DFT results

InGa3As4 (Pmm2) by DFT (r2SCAN) → volume 24.1 Å^3/atom
CsAgHgSe2 (I-4m2) by DFT-PBEsol (remark: doubtful: it relaxed to a cell whose proportions differ from the given one's by over 8%) → volume 27.8 Å^3/atom
B₄Se₄Cl₃F (Amm2) by DFT (LDA) → volume 22.0 Å^3/atom
Cs₂Al₂As₂S (C2/m), under 2 GPa pressure by hybrid DFT (HSE06) → volume 27.9 Å^3/atom
ordered MgS₀.₄Se₀.₄Te₀.₂ (R3m) by r²SCAN+D3(BJ) → volume 25.7 Å^3/atom
InSnSb (P3m1), -1.5% uniaxial strain along [0001] by SevenNet-0 (machine-learned potential) → volume 30.3 Å^3/atom
IrNiPb₄ (P4/mmm) by PET-OMat-S (machine-learned potential) → volume 24.7 Å^3/atom
Ta₂Nb₂CN (P3m1), (112̄0) plane strained biaxially by +2% by HSE12s+SOC → volume 13.9 Å^3/atom